We ran HSE06 hybrid DFT on Be on Si's site next to P on Si's site in 4H-SiC [P63mc] (4H polytype, charge 0, spin 1/2, on the hexagonal site of Si and the quasi-cubic site of Si, about C1 symmetry, nucleus: Si with 4 C at 1.86 to 1.90 Å, 1.86 Å from the atom with the most spin, the highest in isotropic coupling's size of 3 such) (remark: the isotropic part lacks core polarization) and found that its smallest-magnitude principal value of the ²⁹Si hyperfine tensor is 26.5 MHz, its ²⁹Si A-tensor principal component of second-largest magnitude is 28.8 MHz and its ²⁹Si principal hyperfine coupling constant of largest magnitude is 30.6 MHz.

When a complex of Si-site Mg and Si-site C (MgSi–CSi) in β-Si₃N₄ (charge -1, spin 1/2, about C1 symmetry, nucleus: Si with 4 N at 1.68 to 1.75 Å, 3.25 Å from the atom with the most spin) is calculated with HSE06 hybrid DFT (remark: the isotropic part lacks core polarization), the smallest-magnitude principal value of the ²⁹Si hyperfine tensor is 11.2 MHz, the ²⁹Si A-tensor principal component of second-largest magnitude is 12.8 MHz and the ²⁹Si principal hyperfine coupling constant of largest magnitude is 13.6 MHz.